PBEsol run on rocksalt MgO with 1 B_Mg and 1 N_O per 16 f.u., stress-free monoclinic Cm phase, most stable ordering found, pseudocubic frame with a ≤ b ≤ c (remark: not checked against measurements; includes local shifts around the defects) finished: average polar displacement of Mg along a = 0.020 angstrom, average b-axis polar displacement of magnesium atoms = 0.036 angstrom, site-averaged Mg polar displacement δ_c = 0.036 angstrom, ionic dipole moment per unit volume from formal charges = 24.6 μC/cm2